Formula, Symmetry, System, Method, Remark, Result, observed
VFe6Ni7, "P4/mmm, no. 123", -, PET-OMat-S (machine-learned potential), -, lowest optical phonon at the zone centre (negative if imaginary) 49.43 cm⁻¹, -
Ce2Ag2O2TeS, "Imma, no. 74", -, SOGGA, -, volume 18.5 Å³/atom, -
CsTlIn2ICl3, Pm, -, HSE12, -, calculated smallest direct gap 3.211 eV, -
CrSn2, "P6222, no. 180", "biaxial ε_∥ = +1.5%, (0001) plane", r2SCAN+SOC, -, magnetic moment 1.05 μB/atom, -
LiAlS2, I-42d, -, HSE06, -, elastic constant C13 42.83 GPa; elastic constant C33 68.51 GPa; elastic constant C44 37.83 GPa; Poisson's ratio (Hill average) 0.286; longitudinal speed of sound in a polycrystal 6.301 km/s; transverse speed of sound in a polycrystal 3.451 km/s, -
BaNiCl6, R-3m, at 2 GPa, BEEF-vdW, -, median energy of the optical transitions 1.234 eV, -
Mo3Al3Co2, "Pmm2, no. 25", -, r²SCAN, -, density of states within about 0.2 eV of the Fermi level 0.730 states/eV per atom; spin polarisation near the Fermi level -24.09 %; largest spin moment on one atom 0.979 μB, -
Ca2MnO3, "Immm, no. 71", under uniaxial strain of +2.4% in the [010] direction, r²SCAN, doubtful, hole mass (harmonic mean over directions) 5.344 m_e, -
BaSrSn2F12, "R-3m, no. 166", -, PBEsol, -, formation energy -3.07 eV/atom, -
NbTa8, "I4/mmm, no. 139", -, PET-OMat-S (machine-learned potential), -, elastic constant C44 31.83 GPa; Poisson's ratio (Hill average) 0.419; longitudinal speed of sound in a polycrystal 3.825 km/s; transverse speed of sound in a polycrystal 1.426 km/s; elastic Debye temperature 182.9 K, -
La3RuSn, "Pm-3m, no. 221", -, r²SCAN, -, formation energy -0.58 eV/atom, -
Ti5Mo4, P-3m1, -, PBEsol, -, lowest optical phonon at the zone centre (negative if imaginary) 100.1 cm⁻¹, -
BaSr2S3, C2/m, -, TASK, -, hole mass (harmonic mean over directions) 0.670 m_e, -
Sc2CoIn8, P4/mmm, -, PBEsol, -, lowest optical phonon at the zone centre (negative if imaginary) 53.92 cm⁻¹, -
Co6NiPd, "Pm, no. 6", "ordered, space group Pm, 56% unlike pairs", r²SCAN, -, magnetic moment 1.50 μB/atom, -
Na2AuBi3ZrS8, "C2/m, no. 12", -, r²SCAN, -, formation energy -0.85 eV/atom, -
Ca2AuGe2, "C2/m, no. 12", -, PBEsol, -, volume 22.0 Å³/atom, -
Pd12Ag3Sn, "P4/mmm, no. 123", -, r²SCAN, -, volume 15.6 Å³/atom, -
BaCa3Mg4P4H4, "I4mm, no. 107", -, TASK, -, calculated band gap 2.34 eV, -
Ag3TeSe4, "C2/m, no. 12", "ordered, space group C2/m, 42% unlike pairs", r²SCAN, -, volume 22.5 Å³/atom, -
LaScOS2, "P4/nmm, no. 129", -, r²SCAN, -, electron effective mass 0.51 m_e, -
Ba2TlVO6, R-3, -, HSE06, doubtful: the cell is unstable against strain in DFT, bulk modulus 149 GPa, -
anatase TiO2, I41/amd, -, r²SCAN, -, hole mass (harmonic mean over directions) 1.470 m_e, "hole mass = 0.8 m_e (anatase, 298 K)"
Cu2ZnSnSTe3, "Cm, no. 8", -, PBEsol, -, volume 25.6 Å³/atom, -